Calculated properties

HfTi2 (P6/mmm, hexagonal) was studied in hybrid DFT (HSE06), where its calculated energy band gap equals 0.0 eV. LaPdGe2Si (I4mm, tetragonal) was studied in optB88-vdW, where its formation energy per atom equals -0.6 eV/atom. Nb2O2IBr3 (P1, triclinic) (+1% uniaxial strain along [010]) was studied in CHGNet 0.3.0+D3(BJ) (machine-learned potential), where its lowest zone-centre optic mode frequency (negative when imaginary) equals -37.50 cm^-1. Within MACE-MPA-0 (machine-learned potential), Ta4Mo3Pt (Pmmm) is found to have an elastic-constant Debye temperature T_D of 321.2 K. PbCaS2 (R-3m, rhombohedral) was studied in MACE-MPA-0 (machine-learned potential), where its atomic volume equals 25 Å^3/atom. Rb2ThAu2Se4 (C2/m) was studied in HSEsol, where its calculated energy band gap equals 1.6 eV. rock-salt InAs (-1% biaxial strain in the (001) plane) was studied in hybrid DFT (HSE06), where its DOS near E_F (about ±0.2 eV) equals 0.478 states/eV per atom, its ⟨v_F⟩ equals 8.895 10⁵ m/s, its strain-induced change in total energy equals 2.376 meV per atom and its mean in-plane stress (negative in compression) equals -1.683 GPa. Within LDA+U, O1-NiO2 (P-3m1) (+4.5% shear strain between [11-20] and [0001]) (remark: doubtful: it relaxed to a cell whose proportions differ from the given one's by over 8%; without LO-TO splitting) is found to have an ω_max(Γ) of 696 cm^-1. Within SevenNet-0 (machine-learned potential), Ti2PtIrCu2Al2 (P-4m2, tetragonal) (remark: doubtful: it relaxed to a cell whose proportions differ from the given one's by over 8%) is found to have a formation energy per atom of -0.7 eV/atom. ZnSe (+3% uniaxial strain along [001]) was studied in DFT (r2SCAN), where its density ρ equals 5.231 g cm⁻³, its average nearest-neighbour interatomic distance equals 2.461 Å, its d_min(Zn–first shell) equals 2.461 Å, its maximum distance from Zn to its first-shell neighbors equals 2.461 Å and its mean transverse normal strain equals -1.070 %. In experiments on unstrained ZnSe (F-43m), the density is 5.26 g/cm³ (300 K). Within DFT-PBEsol, MgNiO2 (Pmmm, orthorhombic) is found to have a cell length a of 2.938 Å, a unit cell dimension b of 2.943 Å, a c-axis lattice parameter of 4.150 Å, a density ρ of 5.322 g cm⁻³ and an average nearest-neighbour interatomic distance of 2.075 Å. K2CaSnGeS4 (Cm) was studied in AM05, where its conduction-band effective mass equals 0.44 m₀.